Within hybrid DFT (HSE06), orthorhombic Rb2AgCuF8 [Immm] is found to have a theoretical minimum direct band gap of 3.85 eV and a theoretical Eg^SOC of 3.83 eV.
Within hybrid DFT (HSE06), monoclinic MgHg2Te3 [Cc] is found to have a theoretical minimum direct band gap of 1.05 eV, a theoretical Eg^SOC of 0.76 eV and a theoretical direct band gap with SOC of 0.76 eV.
Within hybrid DFT (HSE06), Rb2SrThSe4 [P2/m] is found to have a theoretical minimum direct band gap of 2.75 eV, a theoretical Eg^SOC of 2.67 eV and a theoretical direct band gap with SOC of 2.67 eV.
orthorhombic Ra3P4 [Fdd2] was studied in r²SCAN+rVV10, where its theoretical minimum direct band gap equals 0.64 eV and its theoretical Eg^SOC equals 0.65 eV.